DFT results

r2SCAN and PBEsol+U gives TlMnAs3S6 [P31c] a piezoelectric stress coefficient e_33 maximized over crystal orientation of 0.62 C m⁻², an effective d_33 along the optimum direction of 7.5 pC/N, a hydrostatic charge coefficient d_h (absolute value) of 8.4 pC/N, an effective g_33 along the optimum direction of 56.5 mV m/N, a maximum thickness-mode electromechanical coupling coefficient k_t² of 2.8 % and a maximum e_31,f of a clamped film of 0.13 C m⁻².

DFT-r2SCAN gives FeCo3 [Fm-3m, cubic] a vibrational Helmholtz energy A_vib at 50 K of 39 meV/atom, a vibrational Helmholtz energy A_vib at 100 K of 38 meV/atom, a vibrational Helmholtz energy A_vib at 200 K of 25 meV/atom, a vibrational Helmholtz energy A_vib at 298 K of 2 meV/atom, a vibrational Helmholtz energy A_vib at 600 K of -109 meV/atom and a vibrational Helmholtz energy A_vib at 1000 K of -316 meV/atom.

DFT-r2SCAN predicts that BaInIO6 [P312, trigonal] (at 600 kelvin) has a wavenumber below which modes carry 50% of the heat in a polycrystal with 100 nm grains of 58 cm-1 and a wavenumber below which modes carry 90% of the heat in a polycrystal with 100 nm grains of 221 cm-1.

r2SCAN+SOC predicts that Cs2U2O7 [C2/m, monoclinic] (remark: The undoped crystal's own electrons and holes change the coefficient by 10 μV/K or more up to 10¹⁸ per cm³ at 900 K, and the second set's often at heavier doping and lower temperature too. Those values hang on the gap, and on giving electrons and holes the same relaxation time. r2SCAN usually makes a gap too narrow. HSE06 gives these bands a gap of 2.96 eV) has an intrinsic thermopower along the most conductive direction at 900 K of 212 μV K⁻¹, an undoped Seebeck coefficient along the second-best conducting direction at 900 K of 14 μV K⁻¹ and a zero-doping Seebeck coefficient at 900 K in the third most conductive principal direction of 886 μV K⁻¹.